DFT results

We ran DFT (PBEsol) on a (100) film of intermetallic YAu (film thickness ~11 Å) and found that its unit-cell parameter a is 4.607 Å, its b is 10.84 Å, its mean nearest-neighbour distance is 2.935 Å and its thickness d from the bottommost to the topmost atom is 9.133 Å.